DFT results

Compound; Symmetry; System; Theory; Remark; Result
Sr4La2Bi2Mg3NiTa4O24; P-1; (1-11) surface, against: InP; band alignment (HSE06, as a correction to r2SCAN); "from the mean of two faces 1.3 eV apart; about 1.0 eV more on a face of like energy"; HSE06 CBO vs. InP 3.09 eV
LaAgO₂; #166; (01-12) surface plane, against: InP; band alignment (HSE06, as a correction to r2SCAN); -; "HSE06 CBO vs. InP 2.73 eV; valence-band discontinuity ΔEv seen by holes from InP (HSE06 hybrid functional) 0.15 eV; barrier height min(Φe, Φh) from InP at the HSE06 level 0.15 eV"